Calculated properties

## In3GaTeSe2S (Cm)
rVV10 results
bulk modulus B0: 26 GPa

## BeZn2SeTe2 (P3m1)
DFT (r2SCAN) results
conduction-band effective mass: 0.16 m_0

## Mo3AsP2 (P-6m2), on the lattice of Ta3AsP2
r²SCAN+SOC results
average DOS within approximately ±0.2 eV of the Fermi level: 0.468 states/eV per atom

## Ba2ScRuO6 (Fm-3m)
DFT (r2SCAN) results
remark: not the ground state
lowest q = 0 optical phonon frequency ν_opt (minus sign if imaginary): 121.2 cm^-1

## Ba2AlBiO6 (Fm-3m)
MACE-MPA-0 (machine-learned potential) results
polycrystalline P-wave velocity: 5.456 km/s
transverse acoustic velocity vT in polycrystalline form: 3.087 km/s
Debye temperature (elastic): 423.1 K

## Nb2Cr3Mo (R-3m), -0.5% biaxial strain in the (0001) plane
r²SCAN+SOC results
average DOS within approximately ±0.2 eV of the Fermi level: 1.037 states/eV per atom
strain energy: 0.595 meV atom⁻¹
mean in-plane stress σ∥ (positive = tensile): -1.493 GPa

## Ba2CdH6 (P-3m1)
WC results
direction-averaged hole mass mh (harmonic mean): 0.528 m_0

## MnPtO3 (R-3)
mBEEF results
largest atomic spin magnetic moment: 4.457 μB

## MgCa3O4 (Pmmm)
DFT-PBEsol results
E_form: -2.93 eV per atom

## ZrAuCuSn (Pmmm)
LDA+SOC results
remark: doubtful: it includes the strain energy of another functional's geometry
E_form: -0.35 eV per atom

## Ag2In (Cmcm)
PET-OMAD-S (machine-learned potential) results
atomic volume: 18.2 Å³ per atom

## Y2NiZn (Fm-3m)
optB88-vdW results
average DOS within approximately ±0.2 eV of the Fermi level: 0.606 states/eV per atom
avg. Fermi velocity vF: 4.288 10⁵ m/s